DFT results

With hybrid DFT (HSE06), we obtain for Ti3TaC3 in Cmcm (under biaxial strain of -0.8% in the (010) plane) a theoretical E_g of 0.00 eV.
With HSE06+D3(BJ), we obtain for GaSeBr7 in Pc a theoretical E_g of 3.14 eV.
Calculations on InGa3Al3Sb7 in R3m with hybrid DFT (HSE06) yield a theoretical E_g of 0.73 eV.
Calculations on CaCoIn in Pnma (at 1.5 GPa) with hybrid DFT (HSE06) yield a theoretical E_g of 0.00 eV.
Calculations on LaSc3As4Se4 in Pm (on the lattice of LaSc3As4Te4) with M08-SO yield a theoretical E_g of 2.55 eV.
Experimentally, unstrained Fe (gamma, Fm-3m) has a band gap of 0 eV (metallic, no gap). With LDA (VWN), we obtain for fcc Fe in Fm-3m (-1% uniaxial strain along [110]) a theoretical E_g of 0.00 eV.
Calculations on GeH3Cl in Cmc21 with DD-r²SCANH yield a theoretical E_g of 8.01 eV.
Calculations on PSeSN3Cl2 in P-1 (constrained to the VSeSN3Cl2 lattice) with vdW-DF yield a theoretical E_g of 0.45 eV.
With PBE0, we obtain for Cd2Zn3S3Se2 in R3m (+2.4% uniaxial strain along [0001], other dimensions held) a theoretical E_g of 2.80 eV.
With HSE06+D3(BJ), we obtain for C22H12S2 in P21 ([010], [100] shear strain component = +4.5%) (remark: doubtful: the cells may differ in a second way, such as a distortion that only some of them made, so their differences needn't come from the stated change) a theoretical E_g of 2.00 eV.
In experiments on FePd3 (Pm-3m), the band gap is 0 eV (a metal, no gap). With DFT (PBEsol), we obtain for FePd3 in P4/mmm a theoretical E_g of 0.00 eV.
Calculations on NbMo3Se6Te2 in P3m1 (P = 2 GPa) with DFT (r2SCAN) yield a theoretical E_g of 0.00 eV.
Calculations on InSnCrF6 in P3 with PBEsol+DMFT yield a theoretical E_g of 2.07 eV.
In experiments on unstrained ZrO2 (tetragonal, P42/nmc), the band gap is 5.8 eV. Calculations on ZrO2 in P42/nmc ([100], [001] shear strain component = +0.75%) with hybrid DFT (HSE06) yield a theoretical E_g of 5.74 eV.
Calculations on Y3SiN in Pm-3m with DFT (PBEsol) yield a theoretical E_g of 0.00 eV.
As measured, FeSi2 (β, Cmce) has a band gap of 0.85 eV (direct). With HISS, we obtain for FeSi2 in C2/m (remark: doubtful) a theoretical E_g of 0.92 eV.
Calculations on cubic perovskite CsCdF3 in Pm-3m with DD-r²SCANH yield a theoretical E_g of 7.87 eV.
Calculations on Sc2GeS4 in Fd-3m (constrained to the Sc2GeSe4 lattice) with mBJ yield a theoretical E_g of 1.74 eV.
Calculations on Ba5Si in P4/mmm with DFT (r2SCAN) yield a theoretical E_g of 0.00 eV.
With DFT (r2SCAN), we obtain for TaGe in P63/mmc a theoretical E_g of 0.00 eV.
Calculations on BaSn2Te3 in P-3m1 with GLLB-SC yield a theoretical E_g of 1.14 eV.
Calculations on KGaC2O6 in R-3 with DFT (PBEsol) yield a theoretical E_g of 3.86 eV.
Calculations on HfZrSnS6 in P3m1 with hybrid DFT (HSE06) yield a theoretical E_g of 0.00 eV.
With LAK, we obtain for Fe3NiSi4 in R3 (P = 7.5 GPa) a theoretical E_g of 0.00 eV.
Calculations on TiAgGa in P63/mmc with DFT (PBEsol) yield a theoretical E_g of 0.00 eV.
Calculations on LaIrRhPt3 in Imma with vdW-DF-cx yield a theoretical E_g of 0.00 eV.
With evGW0@r²SCAN, we obtain for cubic perovskite KCdF3 (constrained to the RbCdF3 lattice) a theoretical E_g of 6.75 eV.
With DD-r²SCANH, we obtain for Na3Mn2BiO6 in C2 (under biaxial strain of +1.5% in the (001) plane) a theoretical E_g of 2.57 eV.
Calculations on Ba5Zn6 in P-6m2 with hybrid DFT (HSE06) yield a theoretical E_g of 0.00 eV.
Calculations on C4H10N12O8 in C2/c (at 3 GPa) with GW (G₀W₀@r²SCAN) yield a theoretical E_g of 5.70 eV.
Calculations on Ba2Co3O5 in Immm with DFT (PBEsol) yield a theoretical E_g of 0.00 eV.
With hybrid DFT (HSE06), we obtain for UCu2P2 in P-3m1 (under biaxial strain of +0.75% in the (10-10) plane) a theoretical E_g of 0.00 eV.